Calculated properties

| Compound | System | Method | Remark | Transition level above valence band of amorphous In2O3 (+4/+2) [eV] | Transition level above valence band of amorphous In2O3 (+2/0) [eV] |
|---|---|---|---|---|---|
| single oxygen vacancy with an added NH unit near the amorphous HfO₂/amorphous In₂O₃ heterointerface | 2.0 Å into the amorphous HfO2 from interface 1 | TASK | one site in one model; the passivant doesn't stay bonded at the defect; includes a wider rearrangement of the stack; the same calculation in HSE06 missed its lab check | 1.18 | 1.09 |